Calculated properties

PBEsol run on KYZrO₄ (space group P-42₁m, no. 113) finished: crystallographic density D_x = 4.49 g/cm3, signed distance to the hull of all other phases (positive above) = 20 meV atom⁻¹
the study of a defect (r²SCAN, against HSE06's band edges) run on GaAlSb₂ (space group Pmm2, no. 25), H at an interstitial site (Hᵢ) finished: ΔE_f of the defect at midgap under optimal growth conditions for its formation = 1.69 eV
r²SCAN+U+rVV10 run on TlFe(CO₃)(SeO₃) (space group R3, no. 146), (0001) surface finished: surface energy = 0.4 J m⁻²
r²SCAN+rVV10 run on Na₃Li(C₂O₄)₂ (space group P-1, no. 2) finished: crystallographic density D_x = 2.41 g/cm3, signed distance to the hull of all other phases (positive above) = 39 meV atom⁻¹, cohesive energy per atom = 5.35 eV/atom
r²SCAN+rVV10 run on Ca₈Ga₂As₂Se₇ (space group P-3m1, no. 164) finished: V/N = 25 A^3/atom
HSE06 run on NbOF₃ (space group Cmcm, no. 63) finished: calculated electronic band gap = 4.0 eV
r²SCAN run on Sr₃Al₂P₄ (space group C2/c, no. 15) finished: V/N = 25 A^3/atom
HSE06 run on Sr₇ZnMn₁₆F₄₈ (space group P-31m, no. 162) finished: largest atomic magnetic moment = 4.28 Bohr magnetons, μ_0M = 0.00 T, energy of the lowest non-ferromagnetic order relative to the ferromagnetic state = -3 meV per magnetic atom